DFT results

PbSnSe2 (space group P4/mmm) by PW91 → volume 28.9 Å³/atom
Zn$_3$Pt$_3$Si$_2$ (space group #47), external pressure of 8 GPa by CHGNet 0.3.0 (machine-learned potential) → volume 14.0 Å³/atom
CsFeTiF$_6$ (space group #74) by r²SCAN → net moment 0.56 μB/atom
bcc elemental tantalum, external pressure of 2 GPa by PET-MAD-S 1.6 (machine-learned potential) → longitudinal speed of sound in a polycrystal 3.358 km/s, transverse speed of sound in a polycrystal 1.480 km/s, elastic Debye temperature 190.2 K; vs measured: Ta (Im-3m) at ambient pressure: longitudinal speed of sound 4159 m/s (293 K), transverse speed of sound 2040 m/s (polycrystal); Ta (bcc, Im-3m) at ambient pressure: Debye temperature 245 K (calorimetric, approximate)
Dy$_4$Mn$_5$Co$_3$ (space group #194) by PBE → lattice constant a 5.077 Å, lattice constant c 16.91 Å
Na2H4NiSe2O10 (space group P-1), -2% biaxial strain in the (100) plane by PBE → net moment 0.11 μB/atom
beta-Ge3N4 (space group P63/m), -1.5% uniaxial strain along [0001] by PBE → energy relative to the unstrained cell 3.368 meV/atom, uniaxial stress, positive in tension -5.423 GPa
wurtzite indium monoarsenide by PBEsol → bulk modulus 55 GPa; vs measured: InAs (phase not stated): bulk modulus 57.9 GPa (293 K, from single-crystal elastic constants)
In$_8$P$_5$As$_3$ (space group #6), uniaxial strain ∥ [100]: +2.4%, transverse dimensions constant by PBE → energy relative to the unstrained cell 4.656 meV/atom, uniaxial stress, positive in tension 2.384 GPa
boron antimonide, two-dimensional crystal by WC → calculated smallest direct gap 0.420 eV
tellurium-I by PBE → calculated band gap 0.15 eV; vs measured: band gap 0.34 eV (hexagonal)
NbN (space group P63/mmc), on the lattice of HfN by PBE (remark: doubtful) → mean Fermi velocity 4.805 10⁵ m/s
Ga2ScBN4 (space group Cm) by HSEsol → calculated band gap 3.29 eV
Cr$_3$RuCN$_3$ (space group #156) by r²SCAN+rVV10 → volume 8.5 Å³/atom
titanium orthosilicate (space group #109), external pressure of 1.5 GPa by PBE → volume 9.3 Å³/atom
Ba$_2$ZrTiO$_6$ (space group #225) by LDA → calculated smallest direct gap 2.297 eV
HfTiSe2Te2, sheet, -1% biaxial strain in its plane by r²SCAN (remark: doubtful) → work function 5.02 eV
Li$_2$VF$_6$ (space group #164) by PBE+D3(BJ) → spin polarisation near the Fermi level 100 %, largest spin moment on one atom 0.970 μB
In$_8$P$_7$As (space group #8) by PBE → energy of formation -0.23 eV/atom
La3Ni2B2N3 (space group I4/mmm), +1.2% biaxial strain in the (001) plane by MACE-MPA-0 (machine-learned potential) → energy relative to the unstrained cell 2.580 meV/atom, mean in-plane stress, positive in tension 2.357 GPa
BiFeO3 (space group R3c), +1% biaxial strain in the (0001) plane, other dimensions held by PBEsol (remark: not the ground state) → net moment 0.66 μB/atom; vs measured: BiFeO3 (perovskite): saturation moment per atom 0.01 μB (in a saturating field, 5 K, weak ferromagnetism of canted antiferromagnet, epitaxial film, SQUID magnetometry)
RbCd$_3$CoF$_9$ (space group #9) by PBE+U → largest spin moment on one atom 2.800 μB
BeTeO4 (space group I-4) by MACE-MPA-0 (machine-learned potential) → energy of formation -1.55 eV/atom
Co$_2$Ir (space group #139), external pressure of 10 GPa by PBE → net moment 0.00 μB/atom